[r2SCAN] HfTiVN3 (hafnium titanium vanadium nitride) in #44, (010)-oriented surface, thickness t = 6.5 Å (remark: doubtful): largest spin moment on one atom = 1.776 μB
[PW91] rock-salt ZrN in #225, (001)-oriented surface, thickness t = 4.6 Å (remark: doubtful: it includes the strain energy of another functional's geometry): surface energy = 1.4 J/m2
[PBE+D3(BJ)] SnGe2O6 in #15, (001)-oriented surface, thickness t = 8.0 Å (remark: doubtful: it includes the strain energy of another functional's geometry): surface energy = 1.5 J/m2
[PBE] BaSb2 in C2/m, (010) surface, 7.7 Å film: density of states within about 0.2 eV of the Fermi level = 0.574 states/eV per atom